Simulation summary

Zr4N3 [R-3m]; HSE; V/N 13.7 Å³/atom
Hf3C2F [P-3m1]; HSE; formation energy -1.28 eV atom⁻¹
Ge3Pb3C2 [Pmm2]; HISS; computed energy band gap 0.00 eV
CsCo2P2 [I4/mmm], -1.6% [001] uniaxial strain; HSE; computed energy band gap 0.00 eV